Simulation summary

a-SiO2 (4.1 OH/nm²), reaction O-H* + MoOCl4 → O-MoOCl3* + HCl at a full inhibitor layer of (dimethylamino)trimethylsilane (bound by SiMe3(NMe2) + H* → SiC3H9* + C2H7N; 2.8 per nm²), less one molecule per cell,, 1.45 nm² supercell, gas pressure 10 Pa
functional: transition-state theory on HSE06-D3(BJ)//r²SCAN+rVV10
remark: not checked against measurements; one patch of a glass that a learned potential made; the slab has a lower form; with estimated vibrations
log10 of the net rate per site in s⁻¹, ignoring competing reactions (250 °C): -3.0
log10 of the net rate per site in s⁻¹, ignoring competing reactions (400 °C): -2.4
log10 of the net rate per site in s⁻¹, ignoring competing reactions (550 °C): -2.0

amorphous Si3N4 with 4.3 NH2 and 4.3 NH per nm², reaction Mo(CO)6 → Mo(CO)5* + CO at a full inhibitor layer of butanoic acid (bound by nPrCOOH + NH2* → C4H7O2* + NH3; 4.3 per nm²), less one molecule per cell,, 1.16 nm² cell, gas at 10 Pa
functional: transition-state theory on HSE06-D3(BJ)//r²SCAN+rVV10
remark: not checked against measurements; an unconfirmed saddle; its edge-sharing tetrahedra may be unusually reactive; one patch of a glass that a learned potential made; the separated products may be too high; the slab has a lower form; with estimated vibrations
log10 of the net rate per site in s⁻¹, ignoring competing reactions (150 °C): -14.6
log10 of the net rate per site in s⁻¹, ignoring competing reactions (250 °C): -11.8
log10 of the net rate per site in s⁻¹, ignoring competing reactions (350 °C): -10.0